(001) ordered Sc<sub>0.5</sub>In<sub>0.5</sub>N surface (I4<sub>1</sub>/amd, no. 141), 4.5-Å-thick slab by PET-OMat-S (machine-learned potential) -> surface formation energy 0.89 J m⁻²